Simulation summary

| Crystal | Space group | Method | Remark | Mixing energy relative to Ge$_{4}$S$_{2}$SeTe and Ge$_{4}$O$_{2}$SeTe in the Pm structure [meV per atom] |
|---|---|---|---|---|
| Ge$_{4}$SOSeTe | Pm, #6 | rVV10 | doubtful: the cell and its end members may not have kept one structure | 31.55 |